Simulation summary

We ran r2SCAN on r2SCAN+rVV10 geometries on a surface Ru atom (bonded to 9 Ru, and to Pt of the adsorbate; level with the adsorbate-free surface's top heavy atom; one of 3 alike) beside intact adsorbed Pt(MeCp)Me3 on pristine Ru(0001) (areal coverage of 0.99 per square nanometer) (remark: partly dissociated, with a bond stretched by over 18%; at best metastable, as a reacted form is lower) and found that its Bader charge on Ru in the ground state is 0.09 e and its Ru Bader charge (core-hole state, incl. hole charge) is -0.21 e.